First-principles data

formula & symmetry & system & functional & remark & result \\
\hline
Li$_4$PCl & R-3m, No. 166 & +2% equibiaxial strain in (0001) & DFT-LDA & - & direction-averaged hole mass m$_h$ (harmonic mean) 0.454 m0; strain energy 3.533 meV/atom; mean biaxial stress (tension positive) 1.591 GPa \\
B$_2$NP & Cm, No. 8 & - & GFN1-xTB (tight binding) & - & direction-averaged hole mass m$_h$ (harmonic mean) 0.475 m0; polycrystalline shear modulus in the Voigt-Reuss-Hill approximation 177.0 GPa; Young's modulus (Voigt–Reuss–Hill average) 421.4 GPa; Poisson's ratio from the Hill-averaged bulk and shear moduli 0.190; Vickers hardness H$_V$ from an empirical formula 26.73 GPa \\
Mg$_2$TiO$_4$ (magnesium orthotitanate) & Fd-3m, No. 227 & lattice parameters set to Mg$_2$SiO$_4$ values & GGA-PBE & - & direction-averaged hole mass m$_h$ (harmonic mean) 1.911 m0 \\
ZnGeO$_2$ & Cm, No. 8 & lattice parameters set to SnGeO$_2$ values & DFT-LDA & doubtful: the gap is so narrow that the bands may be inverted & direction-averaged hole mass m$_h$ (harmonic mean) 1.348 m0 \\